Calculated properties

Compound; Space group; System; Theory; Remark; Result
orthorhombic Hf4NbMoN6; Amm2; -; PET-MAD-S 1.6 (machine-learned potential); -; volume 11.0 Å³/atom
Au4Cu3In; C2/m; neutral Cu-on-Au antisite, 32-atom cell; r²SCAN; -; density of states within about 0.4 eV of the Fermi level 0.293 states/eV per atom
tetragonal GeC3; P-4m2; -; PET-OMAD-S (machine-learned potential); -; volume 8.5 Å³/atom
monoclinic ZrFe4Al8; C2/m; point defect Fe_{Al}⁰ (14-fold site), 26-atom supercell, referenced to the pure elements; GGA-PBEsol; doubtful: it relaxed to a cell whose proportions differ from the given one's by over 8%; defect formation energy 0.86 eV
orthorhombic Ti4N; Cmmm; point defect Vac_{Ti}⁰ (14-fold site), supercell of 30 atoms; r2SCAN+rVV10; -; density of states within about 0.4 eV of the Fermi level 0.830 states/eV per atom
orthorhombic Y5Ir2Pb; Fmmm; -; OFR2; -; density of states within about 0.4 eV of the Fermi level 0.938 states/eV per atom
tetragonal AgIn8; I4/mmm; (100) slab, 14.7 Å thin film; SevenNet-0 (machine-learned potential); -; surface energy 0.26 J/m2
triclinic lanthanum disilicate; P1; point defect S_{O} (site 1 of 14), 1 in every 28 substituted; GGA-PBEsol; doubtful: the cell isn't fully relaxed; substitution energy 3.38 eV